Q: What does r2SCAN on r2SCAN+rVV10 geometries give for a C atom (bonded to 3 H and Ga; C-Ga 2.00 Å; one of 2 alike) of intact adsorbed GaMe3 on NH2/NH-terminated β-Si3N4(10-10) with 4.5 NH2 nm⁻² and 4.5 NH nm⁻² (coverage 0.76 per nm²)?
A: The Bader charge of C (ground state) is -0.36 e, the Bader charge of C (with the core hole, counting its charge) is -1.20 e and the adsorbate's gain of Bader electrons with the core hole (which overstates the charge transfer) is 0.10.

Task: estimate the r2SCAN+rVV10 result for monoclinic (P21/c) HfO2 with Na on 6.25% of the cation sites and compensating vacancies on 4.69% of the O sites (stress-free, one quasi-random Hf30Na2O61 cell).
Answer: mean Born effective charge of Na 1.11 e, mean Born effective charge of Hf 5.04 e and mean Born effective charge of O -2.51 e

Task: estimate the HSE06 on r2SCAN geometries result for an O atom (bonded to 2 In and 1 Ga; 3.76 Å from the defect) at interstitial H (charge -1; as H on metal; nearest metals Ga at 1.7 Å, Ga at 1.9 Å, Ga at 2.8 Å, Ga at 2.9 Å and In at 3.3 Å) in amorphous In-Ga-Zn-O (In:Ga:Zn = 3:2:1) (remark: such values missed their lab check; a learned potential made the glass; usually not the lowest form at this charge).
Answer: quadrupole coupling C_Q of ¹⁷O 6.03 MHz

Task: estimate the binary-encounter-Bethe (BEB) theory on G0W0 levels//ωB97X-D3(BJ) result for gaseous Ir(NMe2)2 (name: bis(dimethylamido)iridium) (remark: not checked against measurements).
Answer: total electron-impact ionization cross section at 8 eV 0.106 Å², total electron-impact ionization cross section at 10 eV 1.49 Å², total electron-impact ionization cross section at 12 eV 3.24 Å², total electron-impact ionization cross section at 15 eV 6.11 Å², total electron-impact ionization cross section at 20 eV 11.7 Å² and total electron-impact ionization cross section at 30 eV 19.3 Å²

Q: What does HSE06 hybrid DFT give for Rh on B's site in zinc-blende BP (F-43m)?
A: The lowest stable charge is -1 e.

Task: estimate the GGA-PBEsol result for polar orthorhombic ZrO2 (space group Pca2_1) with 12.5% of the cations replaced by Sc and 6.25% by Mo (stress-free, one quasi-random Zr26Sc4Mo2O64 cell, uniform polarization reversal with the polar and spacer layers swapping roles) (remark: not checked against measurements).
Answer: energy of the reversed state relative to the start, with the dopants left in place -0.3 meV per formula unit and spontaneous polarization (half the charge switched along c) 49.0 μC/cm²

Q: What does r2SCAN meta-GGA give for B on Al's site next to Ge on Al's site in wurtzite AlN (P63mc) (charge -1)?
A: The Bader charge of N (one atom 4.4 Å from the defect's centre) is -2.41 e.

Q: What does r2SCAN+rVV10 give for an adsorbed Hf monomer on Ru(0001) with a complete H adlayer occupying the threefold fcc sites (remark: this method missed its lab check on barriers; the adatom is metastable, as it's lower once it enters or rearranges the surface; it may sink or react before it hops)?
A: The hopping diffusion barrier in the easiest direction is 0.529 eV.

Q: What does DFT-LDA give for yttrium-doped HfO2, antipolar orthorhombic phase (Pbca), 12.5% of cation sites doped, 3.12% of oxygen sites vacant as compensation (clamped to the polar phase's (001) plane at +2% biaxial strain, in its own lowest orientation, one quasi-random Hf28Y4O62 cell) (remark: not checked against measurements)?
A: The energy relative to the polar Pca21 film is -20.1 meV per formula unit.

Task: estimate the HSE06 + transition-state theory with r2SCAN prefactors result for interstitial H in amorphous In-Ga-Mg oxide (In:Ga:Mg = 1:1:1) (154-atom sample no. 5) (remark: a learned potential made the glass; the activation energy is too high, to judge by measurements on In-Ga-Zn oxides).
Answer: log10 of the defect's diffusivity in cm²/s (at 100 °C, Fermi level at the conduction band minimum, with trapping at charge -1) -26.1, log10 of the defect's diffusivity in cm²/s (at 200 °C, Fermi level at the conduction band minimum, with trapping at charge -1) -20.5, log10 of the defect's diffusivity in cm²/s (at 300 °C, Fermi level at the conduction band minimum, with trapping at charge -1) -16.9 and log10 of the defect's diffusivity in cm²/s (at 400 °C, Fermi level at the conduction band minimum, with trapping at charge -1) -14.3

Q: What does r2SCAN meta-GGA give for a Ga atom (bonded to 5 O; 3.98 Å from the defect) at interstitial H (charge -1; as H on metal; nearest metals Ga at 1.7 Å, Zn at 1.8 Å, Ga at 2.7 Å, Ga at 3.1 Å and In at 3.2 Å) in amorphous In-Ga-Zn-O (In:Ga:Zn = 2:3:1) (remark: not checked against measurements; a learned potential made the glass; usually not the lowest form at this charge; without the cell's charged background, about 0.2 eV higher per unit of positive charge; with the core hole its sign may differ)?
A: The initial-state Ga 1s binding-energy shift (relative to its element's mean in the defect-free film) is -0.44 eV and the initial-state Ga 1s binding-energy shift (relative to the same atom without the defect) is 0.05 eV.

Task: estimate the binary-encounter-Bethe (BEB) theory on G0W0 levels//ωB97X-D3(BJ) result for gaseous TaCl4(OMe) (name: tetrachloro(methoxo)tantalum) (remark: not checked against measurements).
Answer: peak total electron-impact ionization cross section 22.6 Å² and electron energy at the peak of the ionization cross section 72 eV

Q: What does r2SCAN molecular dynamics give for the As primary knock-on atom (PKA) in aluminum arsenide (AlAs) (No. 216) (bonded to 4 Al, 144-atom cell at 0 K, kicked along [0.75 0.4 1], 54° from pointing at a bonded neighbour, on a line that passes 1.4 Å from the As atom 3.8 Å ahead)?
A: The farthest excursion of the struck atom (after a recoil of 6.91 eV) is 1.98 Å, the farthest excursion of the struck atom (after a recoil of 8.29 eV) is 2.24 Å, the farthest excursion of the struck atom (after a recoil of 9.95 eV) is 2.60 Å, the farthest excursion of the struck atom (after a recoil of 11.9 eV) is 3.45 Å, the farthest excursion of the struck atom (after a recoil of 14.3 eV) is 4.28 Å and the farthest excursion of the struck atom (after a recoil of 15.7 eV) is 5.49 Å.

Task: estimate the optB88-vdW on rev-vdW-DF2 geometries result for an ordered monolayer of the phosphonic acid C10H6F17O3P (R-PO(OH)2 → RPO3H* + ½ H2, R = 1H,1H,2H,2H-perfluorodecyl) on bare θ-TaN(0001), ending in Ta (3.36 molecules per nm², 1 per cell) (remark: this kind of calculation missed its lab check; such changes were mostly too negative; noisy by about 0.05 eV; a packing that reacted further is lower, so the layer may not last).
Answer: change in work function on coating -2.48 eV

Task: estimate the G0W0@ωB97X-D3(BJ)//ωB97X-D3(BJ) result for gaseous GaCl(NH3) (name: amminechlorogallium) (remark: not checked against measurements).
Answer: binding energy of occupied level 2 (counted from the highest, with levels of like energy grouped) 10.5 eV, binding energy of occupied level 3 (counted from the highest, with levels of like energy grouped) 10.6 eV, binding energy of occupied level 4 (counted from the highest, with levels of like energy grouped) 11.8 eV, binding energy of occupied level 5 (counted from the highest, with levels of like energy grouped) 13.9 eV, binding energy of occupied level 6 (counted from the highest, with levels of like energy grouped) 17.6 eV and binding energy of occupied level 7 (counted from the highest, with levels of like energy grouped) 23.4 eV

Q: What does ωB97M-V/SMD//B3LYP-D4 with no outer waters give for the aqueous conversion of [Co(CH2N5)(OH)(H2O)4]⁺ (octahedral, singlet, ligand bound by 1 ring N) to [Co(CH2N5)(OH)(H2O)3]⁺ (trigonal bipyramidal, quintet, ligand bound by 1 ring N) (balanced by liquid water; ligand, in any protonation state: 5-aminotetrazolate) (remark: not checked against measurements; a structure keeps a stray imaginary mode)?
A: The standard Gibbs energy change at 25 °C is -7.6 kJ/mol.